Computed values

Formula & Symmetry & Functional & N(E$_{F}$) including spin-orbit coupling [per eV per atom] \\
\hline
MnSn2 & I4/mcm & r²SCAN & 0.37 \\